First-principles data

## baddeleyite-type hafnium dioxide, Ni atom occupying a Hf lattice site ($\mathrm{Ni_{Hf}}$), charge +2, spin 1, about C1 symmetry, nucleus: O with 3 Hf at 2.06 to 2.12 Å, 4.67 Å from the atom with the most spin
HSE results
remark: a lower, rearranged state exists
principal ¹⁷O hyperfine value (smallest in size): 0.86 MHz
principal ¹⁷O hyperfine value (middle in size): 1.10 MHz
principal ¹⁷O hyperfine value (largest in size): -22.2 MHz
core-polarization part of the isotropic ¹⁷O hyperfine coupling: 6.51 MHz

## quartz (silicon dioxide) (space group P3$_{2}$21), interstitial Cu paired with a C atom occupying an O lattice site ($\mathrm{Cu_{i}}$–$\mathrm{C_{O}}$), charge +1, spin 1, about C1 symmetry, nucleus: O with 2 Si at 1.64 to 1.68 Å and 1 Cu at 2.05 Å, 2.6 Å from the atom with the most spin
HSE results
remark: the ground state is unsure
principal ¹⁷O hyperfine value (smallest in size): -17.6 MHz
principal ¹⁷O hyperfine value (middle in size): -18.8 MHz
principal ¹⁷O hyperfine value (largest in size): -36.5 MHz
core-polarization part of the isotropic ¹⁷O hyperfine coupling: 5.01 MHz

## α-aluminium oxide, N atom occupying an O lattice site paired with a N atom occupying an O lattice site ($\mathrm{N_{O}}$–$\mathrm{N_{O}}$), charge +1, spin 1/2, about C1 symmetry, nucleus: O with 4 Al at 1.85 to 2.00 Å, 2.68 Å from the atom with the most spin
HSE results
principal ¹⁷O hyperfine value (smallest in size): -4.74 MHz
principal ¹⁷O hyperfine value (middle in size): -4.75 MHz
principal ¹⁷O hyperfine value (largest in size): -17.3 MHz
core-polarization part of the isotropic ¹⁷O hyperfine coupling: 3.13 MHz